Calculated properties

crystal  space group  case  functional  result
Nb3Mo3PbGe  No. 146  +1% [0001] uniaxial strain  DFT-LDA  electronic DOS in a window of about ±0.2 eV centered on the Fermi energy 0.457 states/eV per atom
LuAlTa2N4O2  No. 42  -  mBEEF  energy at which optical absorption first reaches 10 per micrometre 2.223 eV; optical reflectivity at a wavelength of 589 nm 29.02 %; refractive index at 589 nm 3.279; k at 589 nm 0.410; refractive index at 193 nm 1.997; k at 193 nm 1.508